crystal & system & method & remark & result \\
\hline
S-substituted 4H-SiC (P63mc, 2.78% of Si atoms replaced, dopant density 1.3×10²¹ cm⁻³) & periodic array of neutral dopants, site beside 4 C (hexagonal), at the undoped r2SCAN lattice, site symmetry m, no spin-orbit coupling & HSE06 on r2SCAN geometries & not checked against measurements; another form is close in energy, and other methods may prefer it & doping shift ΔE$_v$ of the lowest-energy component of the split VB edge -0.425 eV; VBM spectral weight (lowest split component) 9 %; doping-induced shift of the second-lowest VBM-derived level -0.040 eV; Bloch spectral weight of the second level of the split VBM in order of increasing energy 48 %; shift of the third-lowest valence-band-edge sublevel upon doping 0.163 eV; spectral weight of the third-lowest level into which the valence band edge splits 32 % \\
Zn$_2$SnO$_4$ (P$_{4122}$) doped to 3.1×10²¹ cm⁻³ with Si on the Sn sublattice (25% of sites) & periodic array of neutral dopants, at the undoped r2SCAN lattice, no spin-orbit coupling & DFT (r2SCAN) & not checked against measurements & doping shift ΔE$_v$ of the lowest-energy component of the split VB edge -0.016 eV; VBM spectral weight (lowest split component) 29 %; doping-induced shift of the second-lowest VBM-derived level 0.068 eV; Bloch spectral weight of the second level of the split VBM in order of increasing energy 44 %; shift of the third-lowest valence-band-edge sublevel upon doping 0.256 eV; spectral weight of the third-lowest level into which the valence band edge splits 19 % \\
3C-SiC (space group F-43m) with 1.56% of the Si atoms replaced by O (7.6×10²⁰ cm⁻³) & periodic array of neutral dopants, at the undoped r2SCAN lattice, site symmetry mm2, no spin-orbit coupling & DFT (r2SCAN) & not checked against measurements & minority-spin VB edge shift (doped − undoped), lowest split level -0.037 eV; minority-spin spectral weight carried by the lowest level arising from the splitting of the valence band maximum (VBM) 32 %; change in energy with doping of the next-to-lowest level split from the top of the valence band, for minority spin 0.018 eV; spectral weight of the second-lowest-energy component of the split valence band maximum in the minority-spin channel 32 %; shift on doping of the third-lowest level into which the valence band edge splits, minority spin 0.114 eV; relative spectral weight of the third-lowest level of the split VB edge, minority spin 26 % \\
Se-doped β-Ga$_2$O$_3$ (C2/m, 4.17% of Ga sites substituted, 1.6×10²¹ cm⁻³) & periodic array of neutral dopants, site beside 4 O, at the undoped r2SCAN lattice, site symmetry m, no spin-orbit coupling & HSE06 on r2SCAN geometries & not checked against measurements; another form is close in energy, and other methods may prefer it & energy of the lowest majority-spin VBM-derived level relative to the undoped VBM -0.072 eV; spectral weight, lowest split VBM level (majority spin) 13 %; ΔE$_{VBM}$ (doped − undoped, 2nd-lowest sublevel, maj. spin) 0.030 eV; majority-spin spectral weight of the second-lowest level of the split valence band edge 70 % \\